First-principles data

We ran r2SCAN on Ca3MgAl8 [R3m] and found that its ΔE_f is -0.27 eV atom⁻¹.
When NH4LaCl4 [No. 88] is calculated with r2SCAN, the ΔE_f is -1.50 eV atom⁻¹.
We ran r2SCAN on Mn2Ga [Pnma] and found that its ΔE_f is -0.17 eV atom⁻¹.
When Pb2Cu3O14N2Se2 [No. 36] is calculated with r²SCAN+U+rVV10, the ΔE_f is -0.86 eV atom⁻¹.
When Li4Cr3Ti2V3O16 [P1] is calculated with r²SCAN+U, the ΔE_f is -2.62 eV atom⁻¹.
When SrCsHF2 [No. 123] is calculated with r2SCAN, the ΔE_f is -2.61 eV atom⁻¹.
We ran r2SCAN on Pt3Ni [No. 62] and found that its ΔE_f is -0.04 eV atom⁻¹.
When Ga8Pt6Mg [No. 148] is calculated with r2SCAN, the ΔE_f is -0.69 eV atom⁻¹.
When Ga2Rh2MgSc [No. 164] is calculated with r2SCAN, the ΔE_f is -0.74 eV atom⁻¹.
We ran r2SCAN on ZnFeZr [No. 74] and found that its ΔE_f is -0.18 eV atom⁻¹.
When Zn3Zr3C [No. 227] is calculated with r2SCAN, the ΔE_f is -0.56 eV atom⁻¹.
We ran r²SCAN+rVV10 on C16H11BrCl2O2 [No. 2] and found that its ΔE_f is -0.10 eV atom⁻¹.
When In3Cu3Sr [No. 59] is calculated with r2SCAN, the ΔE_f is -0.22 eV atom⁻¹.
We ran r2SCAN on UScLi2S4 [No. 10] and found that its ΔE_f is -1.86 eV atom⁻¹.
When cesium dibromoiodide (CsIBr2) [No. 166] is calculated with r²SCAN+rVV10, the ΔE_f is -1.02 eV atom⁻¹.
We ran r2SCAN on Rh2NiSb [Pmmn] and found that its ΔE_f is -0.23 eV atom⁻¹.
When D019 cerium trialuminide is calculated with r2SCAN, the ΔE_f is -0.45 eV atom⁻¹.
We ran r²SCAN+rVV10 on Mn(SCN)2·4H2O [No. 14] and found that its ΔE_f is -0.70 eV atom⁻¹.
We ran r2SCAN on Au3La2Ge [No. 69] and found that its ΔE_f is -0.91 eV atom⁻¹.
We ran r2SCAN on Hf2Pd2AlBi [I-42d] and found that its ΔE_f is -0.63 eV atom⁻¹.
We ran r2SCAN on AuYO3 [No. 57] and found that its ΔE_f is -2.08 eV atom⁻¹.
We ran r²SCAN+rVV10 on ZnRb2GeS4 [No. 70] and found that its ΔE_f is -1.07 eV atom⁻¹.
We ran r2SCAN on Al3IrRu2Sc3 [No. 189] and found that its ΔE_f is -0.73 eV atom⁻¹.
When BiZr3 [No. 123] is calculated with r2SCAN, the ΔE_f is -0.25 eV atom⁻¹.